Na2InFeO4 (P2/m) was studied in DFT-PBEsol, where its magnetization M equals 0.00 Bohr magnetons per atom.
Within DFT (LDA), RuGaF₆ (R3̄) is found to have a magnetization M of 0.12 Bohr magnetons per atom.
Within DFT-PBEsol, TiFe₂Ga (Fm3̄m) is found to have a magnetization M of 0.22 Bohr magnetons per atom.
Ti₃MoRu₃Co (P4mm) (+3% biaxial strain in (100), no Poisson relaxation) was studied in HSEsol, where its magnetization M equals 0.31 Bohr magnetons per atom.
La₂VNiO₆ (R3̄) (+1% biaxial strain in (0001), no Poisson relaxation) was studied in DFT-PBEsol (remark: not the ground state), where its magnetization M equals 0.23 Bohr magnetons per atom.
Within DFT-PBEsol, Co₄CuIn (F4̄3m) (parallel spins) is found to have a magnetization M of 1.01 Bohr magnetons per atom.
Within TM, MnGa₂SbO₈ (Cmmm) is found to have a magnetization M of 0.17 Bohr magnetons per atom.
Within rev-vdW-DF2+U+SOC, NpCo₂Ge₂ (I4/mmm) is found to have a magnetization M of 0.01 Bohr magnetons per atom.
Within DFT-PBEsol, Fe₂Si (P3̄m1) ([0001] axis strained uniaxially by -0.8%) is found to have a magnetization M of 0.67 Bohr magnetons per atom.
Ni₅Mn₃ (I4/mmm) was studied in PBEsol+SOC, where its magnetization M equals 1.64 Bohr magnetons per atom.
Within AM05, Mg₄MnCd₃S₄Te₄ (Cm) ([010] axis strained uniaxially by +4.5%) is found to have a magnetization M of 0.31 Bohr magnetons per atom.
MnAuLi (I4mm) was studied in DFT-PBEsol, where its magnetization M equals 1.35 Bohr magnetons per atom.
Within DFT-r2SCAN, orthorhombic CrI₂ is found to have a magnetization M of 1.33 Bohr magnetons per atom.
Within OFR2, CrAu₄ (I4/m) (uud spin arrangement) is found to have a magnetization M of 0.26 Bohr magnetons per atom.
MoSn2S4Se2 (C2/m) (+1% biaxial strain in the (001) plane) was studied in rev-vdW-DF2, where its magnetization M equals 0.09 Bohr magnetons per atom.
VRuCoNi (Pmmm) (keeping the VRuCoPt lattice) was studied in DFT-PBEsol, where its magnetization M equals 0.30 Bohr magnetons per atom.
CuTa₂O₆ (P4̄2₁m) was studied in TPSSh, where its magnetization M equals 0.11 Bohr magnetons per atom.
Co₃Si (Cmcm) was studied in DFT-PBEsol, where its magnetization M equals 0.73 Bohr magnetons per atom.
Within DFT-r2SCAN, Cu2As2O7 (C2/m) (+0.8% uniaxial strain along [001]) is found to have a magnetization M of 0.18 Bohr magnetons per atom.
Within HSEsol, MoNi₃ (R3̄m) (keeping the MoPd₃ lattice) is found to have a magnetization M of 0.65 Bohr magnetons per atom.
BaSrMnZn₂As₂O₂ (I4mm) ((001) in-plane biaxial strain of +1%) was studied in DFT-HSE06, where its magnetization M equals 0.55 Bohr magnetons per atom.
Fe₂CuAlC (P4/mmm) was studied in DFT (LDA), where its magnetization M equals 0.16 Bohr magnetons per atom.
Within DFT-PBEsol, Co2Pt5Ni3 (C2/m) (+0.8% biaxial strain in the (001) plane) is found to have a magnetization M of 0.78 Bohr magnetons per atom.
Mn₂NiMoO₆ (R3) (under an applied pressure of 8 GPa) was studied in DFT-HSE06 (remark: doubtful), where its magnetization M equals 0.80 Bohr magnetons per atom.